CdInNaS4Zn (P1), ordered P1 structure with 80% unlike-atom pairs by HSE06 => energy relative to the Cm order 9.241 meV/atom
Co3FePd (P-1), ordered P-1 structure with 75% unlike-atom pairs by EAM (force field) => energy relative to the Cm order -1.807 meV/atom
BrClGa2Te2 (P-1), ordered P-1 structure with 50% unlike-atom pairs by LDA (remark: doubtful: it includes the strain energy of another functional's geometry) => energy relative to the Cm order 0.202 meV/atom
CaO4Zn3 (P1), ordered P1 structure with 42% unlike-atom pairs by SevenNet-l3i5 (machine-learned potential) (remark: doubtful: a label or description may not fit the structure that was computed) => energy relative to the Cm order 0.001 meV/atom
BeZnSe2 (Pm) by M06-SX (remark: doubtful: it includes the strain energy of another functional's geometry) => energy relative to the Cm order 10.17 meV/atom
AsSc4Se3Te (P-1), ordered P-1 structure with 44% unlike-atom pairs by HSE06 (remark: doubtful: it includes the strain energy of another functional's geometry) => energy relative to the Cm order -8.026 meV/atom
ZrTeSe (P1), P1 order with 54% unlike pairs by BLYP (remark: doubtful: it includes the strain energy of another functional's geometry) => energy relative to the Cm order 26.09 meV/atom
Cd2Mg2S5Zn (P1), ordered P1 structure with 55% unlike-atom pairs by HSE06 => energy relative to the Cm order -1.082 meV/atom
Li3NaO4 (P1), P1-ordered by HSE06 (remark: doubtful: it includes the strain energy of another functional's geometry) => energy relative to the Cm order -28.50 meV/atom
BiO2S3SbSr2 (P-1), ordered P-1 structure with 60% unlike-atom pairs by HSE06 => energy relative to the Cm order -4.771 meV/atom
Ag2CdGeSSe3 (Aem2) by PBEsol => energy relative to the Cm order 0.729 meV/atom
MoRh8W3 (Cm), Imm2-ordered by MACE-MPA-0 (machine-learned potential) => energy relative to the Cm order -0.154 meV/atom
HfS2Se2Zr (P3m1) by RPA@r2SCAN => energy relative to the Cm order -0.573 meV/atom
MgS2Zn (Pm) by r2SCAN => energy relative to the Cm order 3.042 meV/atom
Al2SSeTe (P1), ordered P1 structure with 52% unlike-atom pairs by HSE06 (remark: doubtful: it includes the strain energy of another functional's geometry) => energy relative to the Cm order -11.88 meV/atom
AgAlCd2Se4 (P1), ordered P1 structure with 50% unlike-atom pairs by AM05 (remark: doubtful: it includes the strain energy of another functional's geometry) => energy relative to the Cm order 0.620 meV/atom
InAl4AsPSb3 (P1), P1 order with 60% unlike pairs by PBEsol => energy relative to the Cm order 0.407 meV/atom
Ag2CdS3SiTe (Pc) by PBEsol => energy relative to the Cm order 1.254 meV/atom
Cu2GeHgSe3Te (Ama2) by PBEsol => energy relative to the Cm order 7.347 meV/atom
Ge3NiPdRu2Si (Pm) by PET-OMat-S (machine-learned potential) (remark: doubtful: a label or description may not fit the structure that was computed) => energy relative to the Cm order 0.467 meV/atom
MoNbPt2Si6W (P1), ordered P1 structure with 0% unlike-atom pairs by optB88-vdW (remark: doubtful: it includes the strain energy of another functional's geometry) => energy relative to the Cm order -3.268 meV/atom
Cu2GeS3TeZn (Aem2) by r2SCAN => energy relative to the Cm order 4.046 meV/atom
Ag2CdGeS3Te (P1) by PBEsol => energy relative to the Cm order 4.687 meV/atom
Bi2Ge2Te5 (P1), ordered P1 structure with 44% unlike-atom pairs by PBE0 (remark: doubtful: it includes the strain energy of another functional's geometry) => energy relative to the Cm order -7.811 meV/atom